short-circuited TiN(111)/wz-Al0.67Sc0.33N(0001)/TiN(111) heterostructure with each electrode terminated by its Ti plane, 8 cation planes thick, ordered alloy with zigzag chains of the rarer cation, rock-salt TiN strained to fit the film, abrupt single-domain model, polarized from bottom to top, with one N vacancy in the layer of cation plane 6 from the bottom, one per 55 Å², neutral cell by PBEsol with a finer k-mesh on r2SCAN+rVV10 geometries (remark: not checked against measurements; the electrode is strained by up to 5.6%) → energy of vacancy formation (uncorrected, N2 reservoir at 0 K) 4.15 eV
short-circuited Al(111)/wurtzite AlN(0001)/Al(111) capacitor, 8 cation planes thick, fcc Al strained to fit the film, abrupt single-domain model, polarized from bottom to top, with one N vacancy in the layer of cation plane 6 from the bottom, one per 58 Å², neutral cell by LDA on r2SCAN+rVV10 geometries (remark: not checked against measurements; an electrode reconstructed) → energy of vacancy formation (uncorrected, N2 reservoir at 0 K) 5.69 eV
(0001)-oriented wurtzite AlN between short-circuited (110)-oriented IrAl electrodes, 8 cation planes thick, CsCl-type IrAl strained to fit the film, abrupt single-domain model, polarized from bottom to top, with one N vacancy in the outermost layer at the top interface, one per 83 Å², neutral cell by PBEsol on r2SCAN+rVV10 geometries (remark: not checked against measurements; the electrode is strained by up to 5.8%) → energy of vacancy formation (uncorrected, N2 reservoir at 0 K) 2.91 eV
(0001)-oriented wurtzite AlN between short-circuited (110)-oriented RuAl electrodes, 8 cation planes thick, CsCl-type RuAl strained to fit the film, abrupt single-domain model, polarized from bottom to top, with one N vacancy in the outermost layer at the top interface, one per 83 Å², neutral cell by PBEsol on r2SCAN+rVV10 geometries (remark: not checked against measurements; the electrode is strained by up to 6.2%; an electrode reconstructed) → energy of vacancy formation (uncorrected, N2 reservoir at 0 K) 2.74 eV
ferroelectric Pca2_1 HfO2(111) film sandwiched between Ru(0001) electrodes under short-circuit conditions, 6 cation planes thick, hcp Ru strained to fit the film, abrupt single-domain model, polarization counted from cubic fluorite, polarized from bottom to top, with one O vacancy just under cation plane 6 from the bottom (by its place in the cubic fluorite), on a site that is threefold in the bulk, one per 45 Å², neutral cell by r2SCAN+rVV10 (remark: not checked against measurements) → energy of vacancy formation (uncorrected, O2 reservoir at 0 K) 5.35 eV, electron donation from the defect to the bottom electrode (BE) atoms by Bader partitioning 0.08, net electrons gained by the top electrode's host atoms from the defect (QTAIM) 0.54
short-circuited Pt(111)/wurtzite Al0.67Sc0.33N(0001)/Pt(111) capacitor, 8 cation planes thick, ordered alloy with zigzag chains of the rarer cation, fcc Pt strained to fit the film, abrupt single-domain model, polarized from bottom to top, with one N vacancy in the outermost layer at the bottom interface, one per 55 Å², neutral cell by spin-polarized r2SCAN+rVV10 on geometries relaxed without spin (remark: not checked against measurements) → energy of vacancy formation (uncorrected, N2 reservoir at 0 K) 1.20 eV